ordered LaIn0.5Ga0.5O3 in #14 by DFT-r2SCAN => elastic constant C46 7.2 GPa
RbAuPo in #51 by r2SCAN+rVV10 => elastic constant C44 4.8 GPa, elastic constant C55 20.0 GPa, elastic constant C66 10.9 GPa
Er3CuSnS7 in #173 by DFT-r2SCAN => elastic constant C11 118 GPa, elastic constant C12 44.7 GPa, elastic constant C13 48.8 GPa, elastic constant C33 89.0 GPa, elastic constant C44 31.2 GPa
YMgCo in #63 by DFT-r2SCAN => elastic constant C44 30.7 GPa, elastic constant C55 46.1 GPa, elastic constant C66 35.6 GPa
Ca2La3Ru in #71 by DFT-r2SCAN => elastic constant C44 11.6 GPa, elastic constant C55 6.6 GPa, elastic constant C66 16.3 GPa
BaPdSn2Ge in #107 by DFT-r2SCAN => elastic constant C11 106 GPa, elastic constant C12 41.3 GPa, elastic constant C13 47.5 GPa, elastic constant C33 107 GPa, elastic constant C44 37.5 GPa, elastic constant C66 32.2 GPa
CrTaMoO6 in #15 by r2SCAN+U => elastic constant C11 371 GPa, elastic constant C12 175 GPa, elastic constant C13 177 GPa, elastic constant C22 393 GPa, elastic constant C23 163 GPa, elastic constant C33 284 GPa
LaAgIn5 in #123 by DFT-r2SCAN => elastic constant C11 94.0 GPa, elastic constant C12 26.2 GPa, elastic constant C13 44.0 GPa, elastic constant C33 88.3 GPa, elastic constant C44 20.1 GPa, elastic constant C66 26.1 GPa
BaPtV2O8 in #147 by DFT-r2SCAN => elastic constant C15 -1.5 GPa
ZrTaCo in #69 by DFT-r2SCAN => elastic constant C11 284 GPa, elastic constant C12 114 GPa, elastic constant C13 110 GPa, elastic constant C22 279 GPa, elastic constant C23 172 GPa, elastic constant C33 249 GPa
Ba2HOBr in P3m1 by r2SCAN+rVV10 => elastic constant C11 61.3 GPa, elastic constant C12 29.9 GPa, elastic constant C13 25.9 GPa, elastic constant C33 64.1 GPa, elastic constant C44 22.3 GPa, elastic constant C14 -6.4 GPa
SrHf4(PO4)6 in #148 by DFT-r2SCAN => elastic constant C15 -1.9 GPa
Mn4FeGa in C2/m by DFT-r2SCAN => elastic constant C11 186 GPa, elastic constant C12 72.8 GPa, elastic constant C13 41.3 GPa, elastic constant C22 133 GPa, elastic constant C23 86.3 GPa, elastic constant C33 169 GPa
V3MoS6 in #182 by DFT-r2SCAN => elastic constant C11 186 GPa, elastic constant C12 33.0 GPa, elastic constant C13 46.5 GPa, elastic constant C33 205 GPa, elastic constant C44 87.0 GPa
Zr3Mn4Ge4 in Immm by DFT-r2SCAN => elastic constant C11 212 GPa, elastic constant C12 81.3 GPa, elastic constant C13 65.2 GPa, elastic constant C22 158 GPa, elastic constant C23 52.3 GPa, elastic constant C33 238 GPa
RbErZnTe3 in #63 by r2SCAN+rVV10 => elastic constant C11 62.7 GPa, elastic constant C12 14.2 GPa, elastic constant C13 9.6 GPa, elastic constant C22 28.9 GPa, elastic constant C23 10.2 GPa, elastic constant C33 71.8 GPa